Computed values

At the r²SCAN level, PuBe2CsF8 (#155) shows a net magnetization of 0.29 T.
At the r²SCAN+rVV10 level, C12H15NO4S (#2) shows an absolute value of eQV_zz/h at the sulfur nucleus of 9.12 MHz and a highest S NQR frequency of 4.59 MHz.
According to r²SCAN, In8Au3Ba3 (#71) has an electronic density of states at the Fermi level N(EF) of 0.42 per eV per atom.
At the r²SCAN level, HoSrSi4N7 (#186) shows a splitting of the top two valence bands of 0.33 eV.
According to r²SCAN, Ni2Ca3P3 (#63) has a nickel electric field gradient (Vzz) of 4.77 ×10²¹ V/m², a (Vxx − Vyy)/Vzz at the Ni site of 0.39, an absolute value of eQV_zz/h at the nickel nucleus of 18.7 MHz and a highest Ni NQR frequency of 9.59 MHz.
At the r²SCAN+rVV10 level, RbLi2TaSe4 (Ama2) shows a nearest-neighbour Ta–Se distance of 2.37 angstrom, a nearest-neighbour Li–Se distance of 2.55 angstrom and a nearest-neighbour Rb–Se distance of 3.67 angstrom.
According to r²SCAN+rVV10, K2Ge2Se5 (P21/m) has a splitting of the top two valence bands of 0.00 eV.
According to r²SCAN+rVV10, Sr4As2O (#139) has an electron density-of-states effective mass of 0.35 m₀, a NC (300 K) of 5.1e+18 cm^-3, an energy difference between the first and second conduction bands of 0.64 eV, a hole mass of 0.99 m₀, a hole density-of-states effective mass of 2.3 m₀ and an effective density of states at the valence band edge at 300 K of 8.6e+19 cm^-3.